Simulation summary

Mg₅In (space group P-62m, No. 189) (+2.4% biaxial strain in the (0001) plane) was studied in PBE (remark: doubtful), where its DOS within ~0.2 eV of EF equals 0.423 states/eV per atom and its strain-induced change in total energy equals 5.021 meV per atom.

LaBi₂Pb (space group P4/mmm, No. 123) was studied in r²SCAN+rVV10, where its DOS within ~0.2 eV of EF equals 0.601 states/eV per atom and its mean Fermi speed equals 6.615 10⁵ m/s.

B2 ScAl (space group Pm-3m, No. 221) was studied in PBEsol+U, where its DOS within ~0.2 eV of EF equals 0.408 states/eV per atom and its mean Fermi speed equals 4.486 10⁵ m/s.

Mn₂AlP₂ (space group Cmmm, No. 65) was studied in r2SCAN, where its DOS within ~0.2 eV of EF equals 0.561 states/eV per atom, its spin polarization near the Fermi level equals 12.31 % and its largest atomic spin magnetic moment equals 2.775 μ_B.